Calculated properties

Ru replacing Si at the (114)[1-10] STGB in C11b WSi2, solute at its minimum-energy site, area per solute 0.82 nm²
functional: r2SCAN
shortest Ru-Si distance from the solute: 2.25 Å
shortest Ru-W distance from the solute: 2.68 Å
Bader charge of the Ru solute: -1.32 e
Voronoi volume of the Ru solute: 13.2 Å³